Calculated properties

| formula | space group | case | method | remark | result |
|---|---|---|---|---|---|
| V10Si6C | P-31m | Ta at the vanadium position (Ta_V) (site 3 of 3), substitution level 1/20 | vdW-DF2 | - | electronic density of states near the Fermi level (within about 0.4 eV) 0.714 states/eV per atom |
| WMo2VTe8 | P1 | neutral Te-on-Mo antisite (site 1 of 2), 24-atom cell, from the pure elements | r²SCAN | doubtful: it includes the strain energy of another functional's geometry | formation enthalpy 3.60 eV |
| In3PdCa3Ge2 | P31m | neutral In vacancy (VIn), 27-atom host supercell | r²SCAN | - | electronic density of states near the Fermi level (within about 0.4 eV) 0.388 states/eV per atom |
| Ir2La5 | C2/c | (001) face, 7.3 Å thick | PBEsol | - | vacuum work function 3.02 eV |